Simulation summary

[hybrid DFT (HSE06)] near-interfacial oxygen vacancy in the HfSiO4/Si(001) system, Si(001)/a-HfSiO4 interface 1, upper Si face, 0.8 Å inside the HfSiO4, site with 2 nearest-neighbor Si (remark: one site in one model; one charge is only metastable; a nearby site is lower; a lower state of another sort isn't counted; a lower structure may be missing; this method missed its lab check): thermodynamic charge-state transition energy (+2/0) measured from the valence band top of amorphous HfSiO4 = 2.47 eV, trap level (+2/0) below EC of a-HfSiO4 = 3.43 eV